Calculated properties

Lu-Cu compound LuCu₂ [No. 227] by r2SCAN (remark: doubtful: the k-mesh, or the interpolation on it, may be too coarse) -> electron-phonon coupling strength λ 0.652, 300 K electron mean free path 3.400 nm
calcium iodide CaI₂ [No. 189] by r2SCAN+D3(BJ)-ATM -> highest Gamma-point phonon wavenumber of the calculated cell 141.7 1/cm